Computed values

RuNi3Al4 (space group #123) / HISS / theoretical E_gap 0.0 eV